Compound & Case & Functional & Remark & Result \\
\hline
splitting of RhCl(PF3)2* into RhCl(PF3)* and PF3* on the (211) face of rhodium with preadsorbed aluminum at 5.6 × 10¹⁴ cm⁻² & simulation cell of 1.78 nm² in the surface plane & optB88-vdW//rev-vdW-DF2 & the same calculation in rev-vdW-DF2 missed its lab check on clean surfaces' barriers; an adsorbed state may be short-lived; it may split as it lands & E$_{TS}$ − E$_{IS}$, with the adsorbed reactant as initial state 0.37 eV \\
dissociation of adsorbed N$_{2}$H$_{4}$ into adsorbed NH$_{2}$NH and H on Ir(111) at an EtCp precoverage of 1.2 nm⁻² & surface cell area 1.61 nm² & optB88-vdW//rev-vdW-DF2 & the same calculation in rev-vdW-DF2 missed its lab check on clean surfaces' barriers & E$_{TS}$ − E$_{IS}$, with the adsorbed reactant as initial state 0.78 eV; activation barrier for the back reaction starting from separately adsorbed products 0.78 eV \\
reaction (CH3)2NNH2* → N(CH3)2* + NH2* on Mo(110) precovered with 1.1 PhMe per nm² & surface cell area 1.75 nm² & rev-vdW-DF2 & this method missed its lab check on clean surfaces' barriers & E$_{TS}$ − E$_{IS}$, with the adsorbed reactant as initial state 0.31 eV \\